Computed values

Si(100)-(2×1), with one F on each dimer atom, O atom (bonded to 2 Si of the surface; one of 2 alike) of reacted RuO4 (split into O2Ru (on Si) and 2 × O (on Si)), coverage 0.85 per nm² / r2SCAN+rVV10 (remark: other products may be lower) / length of the O-Si bond to the substrate 1.64 angstrom / height above the topmost non-hydrogen atom of the adsorbate-free surface -0.9 angstrom
alpha-germanium, interstitial O atom neighboring a substitutional Si atom (O_i–Si_Ge), expt. lattice, q = 0, sym. Cs / DFT-HSE06 / O–Si bond length at the defect (64-site supercell, single k-point) 1.605 angstrom